Computed values

Compound & System & Functional & Remark & Result \\
\hline
hydroxylated monoclinic HfO2(001), with 7.6 bridging OH per nm² & surface Hf atom (bonded to 6 O, and to N of the adsorbate; 1.2 Å below the adsorbate-free surface's top heavy atom) beside intact adsorbed NF3, coverage 0.95 per nm² & r2SCAN+rVV10 & at best metastable, as a reacted form is lower & shortest bond length Hf-O 1.97 Å; longest bond length Hf-O 2.21 Å; bond length Hf-N (to the adsorbate) 2.81 Å \\
amorphous SiO2 with 4.1 OH per nm² & Hf atom (bonded to 4 O, and to O of the surface) of intact adsorbed Hf(OiPr)4, coverage 0.34 per nm² & r2SCAN+rVV10 & one small patch, and a learned potential made the glass; the surface is metastable, as it has a lower form; at best metastable, as a reacted form is lower & shortest bond length Hf-O 1.91 Å; longest bond length Hf-O 2.01 Å; bond length Hf-O (to the surface) 2.42 Å; height above the adsorbate-free surface's top heavy atom 1.6 Å \\